DFT results

AlSb (space group Cm), (010) surface, 4.8 Å film / WC (remark: doubtful: it includes the strain energy of another functional's geometry) / surface energy σ: 0.55 J m-2
InCoSb (space group F4̄3m, no. 216), neutral Inᵢ defect, 24 atoms/cell / DFT (LDA) / average DOS within approximately ±0.4 eV of the Fermi level: 0.523 states/eV per atom
Cd6Se5Te (space group P31m) / bond-order (force field) / Voigt–Reuss–Hill shear modulus: 15.09 GPa / Young's modulus E in the Hill approximation: 40.55 GPa / C11: 64.09 GPa / C12: 33.12 GPa / C13: 30.49 GPa / C33: 72.98 GPa
U₂PN₂(101̄1) surface (space group P3̄m1, no. 164), d_slab = 8.7 Å / optPBE-vdW / degree of spin polarisation around EF: 64.95 % / largest single-site spin moment (m_max): 1.720 μB
BaCuSe2, (001) film, about 9 Å thick (on the ordered crystal's own axes) / DFT (LDA) / calculated energy band gap: 0.00 eV
wurtzite-stannite Ag₂HgSnSe₄, Sb_Ag defect, site fraction 1/8 / MACE-MPA-0 (machine-learned potential) / ΔE_sub: 0.91 eV
YV₆Sn₆ (space group P6/mmm, no. 191), Bi_Sn defect (6-fold site), site fraction 1/18 / DFT (LDA) / average DOS within approximately ±0.4 eV of the Fermi level: 0.692 states/eV per atom
MgCd₂Zn₅O₈ (space group Pm, no. 6), neutral V_Zn defect (site 3 of 5), 32 atoms/cell / DD-r2SCANH (remark: doubtful) / calculated widest DOS gap near the Fermi level EF: 1.380 eV